Simulation summary

hydroxylated α-cristobalite SiO2(101) (single silanols, 4.9 OH/nm²), band of the O-H stretch of OH bonded to Hf and Si (one mode per cell) at the reacting site before the step O-HfCl(OH)2* + H2O → O-Hf(OH)3* + HCl (earlier: HfCl4 binds at O-H and loses Cl as HCl, then H2O replaces the grafted group's Cl with OH, releasing HCl (twice)), cell covering 1.6 square nanometres | GGA-PBEsol (remark: such values missed their lab check in r2SCAN+rVV10) | harmonic wavenumber 3528 cm-1